Formula  Space group  Case  Method  Electron effective mass m* [m_e]
ordered ZnS0.5Se0.25Te0.25  Pm, #6  -  HSE06  0.18
ordered Cd0.2Hg0.2Zn0.6Se  Imm2, #44  (001)-plane biaxial strain: +1%  mBJ  0.17